According to GGA-PBEsol, randomly distributed F_Rh substitutional defects in rhodium aluminide (RhAl) (Pm-3m) (12% of Rh sites, equivalent to 6.1 per 100 total lattice sites) (remark: many defects may have changed form on relaxing) has a shortest distance from F to the nearest F of 2.19 Å, a shortest distance from F to the nearest Rh of 2.30 Å, a shortest distance from F to the nearest Al of 1.80 Å, a shortest distance from Rh to the nearest Rh of 2.80 Å, a shortest distance from Rh to the nearest Al of 2.40 Å and a shortest distance from Al to the nearest Al of 2.70 Å.
At the GGA-PBEsol level, randomly distributed F_W substitutional defects in tungsten (W) (Im-3m) (c = 12.0/100 per lattice site) (remark: the lattice partly rebuilt itself on relaxing) shows a shortest distance from F to the nearest F of 2.15 Å, a shortest distance from F to the nearest W of 2.01 Å and a shortest distance from W to the nearest W of 2.48 Å.